DFT results

Mg substituting for Co at the coincidence interface of Si-terminated CoSi2(111) with Ta-terminated WC-type TaN(0001), one solute per 0.86 nm² of interface, lattice-matched at 7:12 surface cells with a 10.9° twist, mismatch strain of -2.2% and -2.2% taken up by TaN
functional: RPBE
remark: not checked against measurements; an idealized interface, with no sites tried inside the TaN
segregation energy from its most stable form, off the lattice sites beside an empty Co site, in bulk CoSi2 (negative if bound) (most stable site): -1.61 eV

W substituted on the Co sublattice at the Si-terminated CoSi2(111) ‖ Ru(0001) coincidence interface, one impurity atom per 0.86 nm², near-coincidence match of 7:13 surface cells, in-plane rotation 5.2°, misfit accommodated by straining the ruthenium 2% and 2%
functional: RPBE
remark: not checked against measurements; an idealized interface, with no sites tried inside the Ru
segregation energy from its most stable form, off the lattice sites beside an empty Co site, in bulk CoSi2 (negative if bound) (most stable site): -1.88 eV